S6TiZr2 (C2/m, No. 12); r2SCAN+rVV10 (remark: doubtful: it includes the strain energy of another functional's geometry); enthalpy of formation -1.75 eV per atom
ordered Mg0.5Hg0.5S (R-3m, No. 166); r2SCAN+D3(BJ); enthalpy of formation -0.93 eV per atom
AlW2 (I4/mcm, No. 140); hybrid DFT (HSE06); enthalpy of formation 0.22 eV per atom
CInLaTi2 (P4/mmm, No. 123); SCAN+rVV10; enthalpy of formation -0.31 eV per atom